Simulation summary

hybrid DFT (HSE06) gives ordered CdTe0.25S0.75 (P-43m, no. 215) (uniaxial ε_[111] = +2.4%, ε⊥ = 0) a theoretical band gap of 1.36 eV.
PBEsol+SOC predicts that ordered Sn0.375Ge0.375Si0.25 (P3m1, no. 156) (remark: doubtful: it includes the strain energy of another functional's geometry) has an energy of formation of 0.10 eV/atom.
DFT (PBEsol) gives Ge3Sn (Fm-3m) a volume of 20.2 Å³/atom.
DFT (PBEsol) predicts that ordered Mg2Si0.5Ge0.5 (P4/mmm, no. 123) has an energy of formation of -0.22 eV/atom.
DFT (r2SCAN) gives Cr3Pb (Pm-3n) (remark: doubtful) a density of states within about 0.2 eV of the Fermi level of 1.046 states/eV per atom.
DFT (PBEsol) predicts that ordered Ga0.5Al0.5N (R3m, no. 160) ((11-20) biaxial strain, ε = +3%) has a lowest optical phonon at the zone centre (negative if imaginary) of 175.3 cm⁻¹.
DFT (PBE) gives BaSrMgReO6 (F-43m) (+1.5% uniaxial strain along [001], other dimensions held) a density of states within about 0.2 eV of the Fermi level of 0.394 states/eV per atom, a spin polarisation near the Fermi level of 80.03 %, a largest spin moment on one atom of 0.733 μB, an energy relative to the unstrained cell of 1.572 meV/atom and a uniaxial stress, positive in tension of 2.859 GPa.
DFT (PBEsol) gives orthorhombic platinum silicide (Pnma, no. 62) a longest distance from Pt to its first shell of neighbours of 2.899 Å.
DFT (PBEsol) gives Ni3AgIn6 (P3m1) (-2.4% biaxial strain in the (11-20) plane) a volume of 17.9 Å³/atom.
DFT-LDA gives MoIrGe2 (P21) an energy of formation of -0.16 eV/atom.
DFT (PBEsol) gives Fe7Co (Im-3m, no. 229) ((001) biaxial strain, ε = +1.2%) a net moment of 2.25 μB/atom.
DFT (PBEsol) gives ordered In0.5Ga0.25Al0.25O (P-3m1, no. 164) (remark: doubtful) a shear modulus (Hill average) of 85.08 GPa, a Young's modulus (Hill average) of 214.5 GPa, an elastic constant C11 of 283.0 GPa, an elastic constant C12 of 84.29 GPa, an elastic constant C13 of 51.15 GPa and an elastic constant C33 of 413.7 GPa.
DFT (PBEsol) predicts that Sc2GaAlO6 (R3) (at 10 GPa) (remark: doubtful) has a mean electron mass of 2.95 m_e.
PBE+U predicts that AgNiGe2O6 (C2/c) has a net moment of 0.00 μB/atom.
DFT-LDA gives TaMoS2Te2 (P-6m2, no. 187) (uniaxially strained by +1.6% along [0001]) a volume of 20.5 Å³/atom.
DFT (PBE) gives ordered Hf0.25Ti0.25Zr0.5O2 (I-42m, no. 121) (+1.5% biaxial strain in (110), no Poisson relaxation) a theoretical band gap of 3.33 eV.